Calculated properties

The Ca-Cl pair (CaZr–ClO) in monoclinic ZrO2 [P2_1/c] (charge-state-specific ground-state geometry) was studied in r²SCAN (remark: not checked against measurements), where its ΔV_rel (q = -2, E_F = E_V) equals 13.3 Å^3 and its charge-state -2 relaxation volume, Fermi level pinned to the conduction band edge equals 13.1 Å^3.
Within r²SCAN+rVV10, polar orthorhombic Hf0.5Zr0.5O2 (space group 29) with cation-site Sr at 3.12% and compensating O vacancies on 1.56% of the O sublattice ((111) film with ε_xx = ε_yy = +2% in the film plane, one Zr16Hf15SrO63 SQS supercell, homogeneous reversal via space group Pbcm, O atoms traversing the cation planes) is found to have a V/N_cation at the transition state of 33.98 Å^3 and a calculated energy gap (at the transition state) of 3.91 eV.
Within LDA on r²SCAN+rVV10 geometries, (001)-oriented polar orthorhombic ZrO2 (space group Pca2_1) between short-circuited (110)-oriented molybdenum electrodes (8 cation planes thick, bcc Mo strained to fit the film, abrupt single-domain model, polarization counted from cubic fluorite, with 1 O removed for each outermost cation at its top interface, polarized toward the top interface) (remark: the same calculation in HSE06 missed its lab check; a band edge may be pinned at the Fermi level) is found to have an electron Schottky barrier height with polarization pointing away from the interface of 1.04 eV, an electron Schottky barrier height with polarization pointing toward the interface of 0.33 eV, a hole Schottky barrier height with polarization pointing away from the interface of 2.77 eV and a p-type SBH (polarization into the interface) of 3.48 eV.
Within r²SCAN on r²SCAN+rVV10 geometries, a C atom (bonded to 3 H and In; C-In 2.24 Å; one of 2 alike) of intact adsorbed InMe3 on bare GaN(10-10) surface (coverage = 1.01/nm2) (remark: at best metastable, as a reacted form is lower) is found to have a Bader atomic charge q(C) in the electronic ground state of -0.44 e, a Bader charge on C in the core-hole state, including the charge of the hole of -1.24 e and a core-hole-induced increase in the adsorbate's Bader electron count (overestimates CT) of 0.19.
Within B3LYP-D4/C-PCM, the second transition state in the aqueous cleavage of the Zr-O bond of ZrF3-OZr(OH)3 (a cluster model of ZrO2) by HF with H3O⁺ (3 further explicit waters, etchant at 1 mol/L, its parts already together, a path on which the metal first binds the new group; at this point: Zr-O breaks) is found to have a Zr–O(leaving group) distance of 3.065 Å and a magnitude of the imaginary vibrational frequency of 71 cm⁻¹.
A Rh interstitial (Rh_i) in RuSi [Pm-3m] was studied in RPBE on r²SCAN geometries (remark: not checked against measurements), where its dissolution energy of Rh, referenced to bulk Rh equals 6.34 eV.
Within RPBE//rev-vdW-DF2, the reaction Zr(CH3O)(MeCp)2(CH3)* + H* → Zr(MeCp)2(CH3)* + CH3OH* on Al-terminated D023-ZrAl3(110) (remark: the saddle is only one stage's, and another may be higher; the barrier may be too low, as DFT didn't follow the whole path; DFT didn't follow the whole path) is found to have an activation energy relative to the separately adsorbed reactants of 1.76 eV.
Within r²SCAN+rVV10, an N atom (in C6H14N; bonded to 2 C, and to 2 W of the surface) of the adsorbed product of the step SiH3(NiPr2) → SiH3* + NiPr2* on clean W(110) (coverage = 0.88/nm2) (remark: the product may have lower forms) is found to have a r(N-C) of 1.50 Å, a bond length between adsorbate N and surface W of 2.24 Å and a height h above the top non-H atom of the adsorbate-free slab of 1.9 Å.